First-principles data

* adsorbate-free β-Si<sub>3</sub>N<sub>4</sub>(10-10), C atom (in C2H3O2; bonded to 2 O and C) of reacted acetic acid (split into C2H3O2 (on Si) and H (on N)), surface coverage 0.76 nm⁻²: r²SCAN on r²SCAN+rVV10 geometries (remark: other products may be lower; less sure, as electrons probably drifted into a level that the hole pulls down) net Bader charge of the core-ionized carbon atom, core-hole charge included 0.37 e, adsorbate Bader electron gain in the core-hole state (overstates charge transfer) 0.85
* HfB2 in P6/mmm, C trapped at a vacancy of Hf, C next to 3 B, host B displaced off the lattice sites: r²SCAN q<sub>Bader</sub>(C) -2.07 e, V<sub>Bader</sub>(C) 12.2 Å3
* 4H-carborundum in No. 186, F<sub>C</sub>–Ga<sub>Si</sub> pair, 4H polytype, charge 0, on the Si site with 4 C at 1.89 to 1.90 Å and the C site with 4 Si at 1.89 Å, atom: C with 3 Si at 1.85 to 1.87 Å and 1 Ga at 1.95 Å, 2.0 Å from the defect: r²SCAN C Bader charge q (ground state) -2.50 e, shift in the QTAIM atomic charge of C from its value in the defect-free crystal 0.27 e
* bare Pnma-NiSi(010) (shortest cell edge along b), C atom (bonded to H, 2 C and Hf; one of 5 alike) of intact adsorbed HfCp(NMe2)3, surface coverage 0.44 nm⁻²: r²SCAN on r²SCAN+rVV10 geometries (remark: the thin slab distorts; the surface is metastable, as it has a lower form; a charge-transfer final state, so the main line may lie higher) net Bader charge of the core-ionized carbon atom, core-hole charge included -1.28 e, adsorbate Bader electron gain in the core-hole state (overstates charge transfer) 0.70
* a-HfO<sub>2</sub> (6.7 F/nm²), C atom (bonded to 3 H and In; C-In 2.14 Å) of intact adsorbed InMe3, surface coverage 0.84 nm⁻²: r²SCAN on r²SCAN+rVV10 geometries (remark: one small patch, and a learned potential made the glass; the surface is metastable, as it has a lower form) ground-state q<sub>Bader</sub>(C) -0.39 e, net Bader charge of the core-ionized carbon atom, core-hole charge included -1.22 e, adsorbate Bader electron gain in the core-hole state (overstates charge transfer) 0.11
* (111) surface of iridium with 25% of its fcc hollows occupied by oxygen in a 2×2 superstructure, C atom (bonded to H and 2 C, and to O of the surface) of intact adsorbed CpH, surface coverage 0.98 nm⁻²: r²SCAN on r²SCAN+rVV10 geometries (remark: a bond of the surface opens) ground-state q<sub>Bader</sub>(C) 0.49 e, net Bader charge of the core-ionized carbon atom, core-hole charge included -0.53 e, adsorbate Bader electron gain in the core-hole state (overstates charge transfer) 1.02
* Ru(0001) with a quarter monolayer of atomic oxygen adsorbed at hcp hollows in a (2×2) arrangement, C atom (bonded to 3 H and N; C-N 1.47 Å; one of 3 alike) of intact adsorbed SiH2(NMe2)2, surface coverage 0.99 nm⁻²: r²SCAN on r²SCAN+rVV10 geometries (remark: at best metastable, as a reacted form is lower; a bond of the surface opens) ground-state q<sub>Bader</sub>(C) 0.33 e, net Bader charge of the core-ionized carbon atom, core-hole charge included -0.80 e, adsorbate Bader electron gain in the core-hole state (overstates charge transfer) 0.45, peak-to-peak variation of the initial-state carbon 1s shift among like atoms 0.32 eV
* Si(100)-(2×1) with one OH and one H coadsorbed on each dimer in a non-alternating arrangement along the row, C atom (in a molecule with no bond to the surface; bonded to 3 H and C; one of 3 alike) of intact adsorbed NEt3, surface coverage 0.85 nm⁻²: r²SCAN on r²SCAN+rVV10 geometries (remark: the surface is metastable, as it has a lower form) ground-state q<sub>Bader</sub>(C) 0.03 e, net Bader charge of the core-ionized carbon atom, core-hole charge included -1.10 e, adsorbate Bader electron gain in the core-hole state (overstates charge transfer) 0.07, peak-to-peak variation of the initial-state carbon 1s shift among like atoms 0.06 eV
* am-Al<sub>2</sub>O<sub>3</sub> with a surface OH concentration of 7.2 per nm², C atom (bonded to H, 2 C and Hf; one of 8 alike) of intact adsorbed Hf(MeCp)2Me(OMe), surface coverage 0.45 nm⁻²: r²SCAN on r²SCAN+rVV10 geometries (remark: one small patch, and a learned potential made the glass; the surface is metastable, as it has a lower form; a bond of the surface opens) ground-state q<sub>Bader</sub>(C) -0.22 e, net Bader charge of the core-ionized carbon atom, core-hole charge included -1.29 e, adsorbate Bader electron gain in the core-hole state (overstates charge transfer) 0.07, peak-to-peak variation of the initial-state carbon 1s shift among like atoms 0.26 eV
* Si<sub>0.5</sub>Ge<sub>0.5</sub>(100)-p(2×2) (clean, asymmetric-dimer model), C atom (bonded to 2 F and C, and to Ge of the surface) of intact adsorbed hexafluorobutadiene, surface coverage 0.82 nm⁻²: r²SCAN on r²SCAN+rVV10 geometries (remark: one random arrangement of the alloy) ground-state q<sub>Bader</sub>(C) 0.94 e, net Bader charge of the core-ionized carbon atom, core-hole charge included 0.16 e, adsorbate Bader electron gain in the core-hole state (overstates charge transfer) 0.49
* pristine anatase TiO<sub>2</sub>(101), C atom (in C3H7O; bonded to 3 H and C; one of 2 alike) of the adsorbed product of the step Ti(OiPr)4 → Ti(OiPr)3* + OiPr*, surface coverage 0.86 nm⁻²: r²SCAN on r²SCAN+rVV10 geometries (remark: the product may have lower forms) ground-state q<sub>Bader</sub>(C) 0.05 e, net Bader charge of the core-ionized carbon atom, core-hole charge included -1.10 e, adsorbate Bader electron gain in the core-hole state (overstates charge transfer) 0.18
* bare Mo(110), C atom (bonded to 2 H and 2 C; C-C 1.52 to 1.53 Å) of intact adsorbed BuPO3H2, coverage 0.65 per nm²: r²SCAN on r²SCAN+rVV10 geometries ground-state q<sub>Bader</sub>(C) 0.01 e, net Bader charge of the core-ionized carbon atom, core-hole charge included -1.09 e, adsorbate Bader electron gain in the core-hole state (overstates charge transfer) 0.33
* clean Cu(111), C atom (bonded to 3 H and C; one of 3 alike) of intact adsorbed AsH2(tBu), surface coverage 1.14 nm⁻²: r²SCAN on r²SCAN+rVV10 geometries (remark: the hole is probably overscreened in this small cell) net Bader charge of the core-ionized carbon atom, core-hole charge included -1.13 e, adsorbate Bader electron gain in the core-hole state (overstates charge transfer) 0.44
* clean (100) surface of TiN, C atom (bonded to H, 2 C and Mg; one of 6 alike) of intact adsorbed MgCp2, surface coverage 0.86 nm⁻²: r²SCAN on r²SCAN+rVV10 geometries (remark: partly dissociated, with a bond stretched by over 18%; the hole is probably overscreened in this small cell; a charge-transfer final state, so the main line may lie higher) net Bader charge of the core-ionized carbon atom, core-hole charge included -1.31 e, adsorbate Bader electron gain in the core-hole state (overstates charge transfer) 0.66
* fluorinated (111) surface of cubic bixbyite In<sub>2</sub>O<sub>3</sub> with 3.4 bridging F atoms per nm², C atom (in C3H9Si; bonded to 3 H and Si; one of 3 alike) of reacted SiMe3Cl (split into C3H9FSi (with F from the slab, with no bond to the surface) and Cl (on In)), surface coverage 0.56 nm⁻²: r²SCAN on r²SCAN+rVV10 geometries (remark: other products may be lower) ground-state q<sub>Bader</sub>(C) -0.81 e, net Bader charge of the core-ionized carbon atom, core-hole charge included -1.44 e, adsorbate Bader electron gain in the core-hole state (overstates charge transfer) 0.10, peak-to-peak variation of the initial-state carbon 1s shift among like atoms 0.06 eV
* hydroxyl-terminated wurtzite ZnO(0001) with bridging OH at a surface density of 5.6 nm⁻², C atom (in C6H16NSi; bonded to 3 H and C; one of 4 alike) of reacted SiH3(NiPr2) (split into C6H16NSi (on O) and H (on Zn)), surface coverage 0.92 nm⁻²: r²SCAN on r²SCAN+rVV10 geometries (remark: the slab has an unscreened polarization field; other products may be lower) ground-state q<sub>Bader</sub>(C) 0.02 e, net Bader charge of the core-ionized carbon atom, core-hole charge included -1.09 e, adsorbate Bader electron gain in the core-hole state (overstates charge transfer) 0.10, peak-to-peak variation of the initial-state carbon 1s shift among like atoms 0.30 eV
* AlN(0001) with 3/4 ML of F (1 ML = one per top-layer Al atom), C atom (bonded to O and 2 C; one of 2 alike) of intact adsorbed acetylacetone (enol), surface coverage 1.00 nm⁻²: r²SCAN on r²SCAN+rVV10 geometries (remark: the slab has an unscreened polarization field; a bond of the surface opens; less sure, as electrons probably drifted into a level that the hole pulls down) net Bader charge of the core-ionized carbon atom, core-hole charge included -0.26 e, adsorbate Bader electron gain in the core-hole state (overstates charge transfer) 0.20
* clean Co(0001), C atom (in C2H6Al; bonded to 3 H and Al; C-Al 2.02 Å) of the adsorbed product of the step AlHMe2 → AlMe2* + H*, surface coverage 1.19 nm⁻²: r²SCAN on r²SCAN+rVV10 geometries (remark: the product may have lower forms) ground-state q<sub>Bader</sub>(C) -0.67 e, net Bader charge of the core-ionized carbon atom, core-hole charge included -1.36 e, adsorbate Bader electron gain in the core-hole state (overstates charge transfer) 0.57
* clean Al(111), C atom (in C12H10Co2O6; bonded to 3 H and C; one of 3 alike) of reacted dicobalt hexacarbonyl tert-butylacetylene (rearranged), surface coverage 0.91 nm⁻²: r²SCAN on r²SCAN+rVV10 geometries (remark: other products may be lower; the hole is probably overscreened in this small cell; a charge-transfer final state, so the main line may lie higher) net Bader charge of the core-ionized carbon atom, core-hole charge included -1.08 e, adsorbate Bader electron gain in the core-hole state (overstates charge transfer) 0.67
* clean C54-TiSi<sub>2</sub>(001), C atom (bonded to N and 3 C; one of 2 alike) of intact adsorbed SiH2(NHtBu)2, surface coverage 0.64 nm⁻²: r²SCAN on r²SCAN+rVV10 geometries (remark: the thin slab distorts; the surface is metastable, as it has a lower form; at best metastable, as a reacted form is lower; the hole is probably overscreened in this small cell) net Bader charge of the core-ionized carbon atom, core-hole charge included -0.65 e, adsorbate Bader electron gain in the core-hole state (overstates charge transfer) 0.49
* clean W(110), C atom (bonded to 2 F and C, and to W of the surface; one of 2 alike) of intact adsorbed hexafluorobutadiene, surface coverage 0.88 nm⁻²: r²SCAN on r²SCAN+rVV10 geometries (remark: at best metastable, as a reacted form is lower) ground-state q<sub>Bader</sub>(C) 0.78 e, net Bader charge of the core-ionized carbon atom, core-hole charge included 0.05 e, adsorbate Bader electron gain in the core-hole state (overstates charge transfer) 0.85, peak-to-peak variation of the initial-state carbon 1s shift among like atoms 0.08 eV
* zirconium in No. 194, C<sub>i</sub>, most stable position, C coordination: 6 Zr: r²SCAN q<sub>Bader</sub>(C) -2.23 e, V<sub>Bader</sub>(C) 13.8 Å3
* α-cristobalite SiO<sub>2</sub>(101) slab terminated by 2.4 Me3SiO and 2.4 OH groups per nm² of surface, C atom (bonded to 3 H and Al; one of 2 alike) of intact adsorbed AlHMe2, surface coverage 0.61 nm⁻²: r²SCAN on r²SCAN+rVV10 geometries (remark: one of several forms of this termination) ground-state q<sub>Bader</sub>(C) -0.70 e, net Bader charge of the core-ionized carbon atom, core-hole charge included -1.37 e, adsorbate Bader electron gain in the core-hole state (overstates charge transfer) 0.09, peak-to-peak variation of the initial-state carbon 1s shift among like atoms 0.23 eV
* zinc blende boron nitride, C<sub>N</sub>–S<sub>N</sub> pair, charge 0, atom: C with 4 B at 1.54 to 1.56 Å, part of the defect: r²SCAN C Bader charge q (ground state) -2.44 e
* bare Rh(111), C atom (in C2H5; bonded to 2 H and C, and to Rh of the surface; one of 2 alike) of the adsorbed product of the step ZnEt* → Zn* + Et* (earlier: ZnEt2 dissociates at its bond to Et), coverage 1.01 per nm²: r²SCAN on r²SCAN+rVV10 geometries (remark: the product may have lower forms) ground-state q<sub>Bader</sub>(C) -0.12 e, net Bader charge of the core-ionized carbon atom, core-hole charge included -1.06 e, adsorbate Bader electron gain in the core-hole state (overstates charge transfer) 0.81
* rutile SnO<sub>2</sub>(110) bearing terminal and bridging OH at 4.7 and 4.7 nm⁻² respectively, C atom (in C2H8NOSn; bonded to 3 H and N; one of 2 alike) of the adsorbed product of the step (O)2Sn(NMe2)2* + H2O → (O)2Sn(NMe2)(OH)* + HNMe2 (earlier: Sn(NMe2)4 binds at O-H and loses NMe2 as HNMe2, then the grafted group loses NMe2 as HNMe2 to another O-H), surface coverage 0.78 nm⁻²: r²SCAN on r²SCAN+rVV10 geometries (remark: one NMe2 had taken a further hydrogen beforehand, which the equation doesn't show; the product may have lower forms) ground-state q<sub>Bader</sub>(C) 0.31 e, net Bader charge of the core-ionized carbon atom, core-hole charge included -0.78 e, adsorbate Bader electron gain in the core-hole state (overstates charge transfer) 0.15, peak-to-peak variation of the initial-state carbon 1s shift among like atoms 0.32 eV
* non-crystalline Si<sub>2</sub>N<sub>2</sub>O with 1.7 NH<sub>2</sub>, 3.4 OH and 3.4 NH terminations per nm², C atom (in CF2; bonded to 2 F, and to N and Si of the surface) of reacted CF2 (inserted into a surface Si-N bond), surface coverage 0.85 nm⁻²: r²SCAN on r²SCAN+rVV10 geometries (remark: one small patch, and a learned potential made the glass; the surface is metastable, as it has a lower form; other products may be lower) ground-state q<sub>Bader</sub>(C) 0.96 e, net Bader charge of the core-ionized carbon atom, core-hole charge included 0.25 e, adsorbate Bader electron gain in the core-hole state (overstates charge transfer) 0.96
* bare Ta(110), C atom (in C6H18N3Ti; bonded to 3 H and N; C-N 1.47 Å; one of 5 alike) of the adsorbed product of the step Ti(NMe2)4 → Ti(NMe2)3* + NMe2*, coverage 0.81 per nm²: r²SCAN on r²SCAN+rVV10 geometries (remark: the product may have lower forms) ground-state q<sub>Bader</sub>(C) 0.28 e, net Bader charge of the core-ionized carbon atom, core-hole charge included -0.81 e, adsorbate Bader electron gain in the core-hole state (overstates charge transfer) 0.61, peak-to-peak variation of the initial-state carbon 1s shift among like atoms 0.39 eV
* pristine p(2×2)-reconstructed Ge(100) with buckled dimers, C atom (bonded to 3 C and Ru) of intact adsorbed Ru(EtCp)2, surface coverage 0.78 nm⁻²: r²SCAN on r²SCAN+rVV10 geometries (remark: partly dissociated, with a bond stretched by over 18%) ground-state q<sub>Bader</sub>(C) -0.02 e
* bare m-ZrO<sub>2</sub>(-111) surface, C atom (in C2H6N; bonded to 3 H and N; C-N 1.44 Å; one of 3 alike) of the adsorbed product of the step Hf(NMe2)3* → Hf(NMe2)2* + NMe2* (earlier: Hf(NMe2)4 dissociates at its bond to NMe2), surface coverage 0.75 nm⁻²: r²SCAN on r²SCAN+rVV10 geometries (remark: the product may have lower forms) ground-state q<sub>Bader</sub>(C) 0.41 e, net Bader charge of the core-ionized carbon atom, core-hole charge included -0.72 e, adsorbate Bader electron gain in the core-hole state (overstates charge transfer) 0.22, peak-to-peak variation of the initial-state carbon 1s shift among like atoms 0.74 eV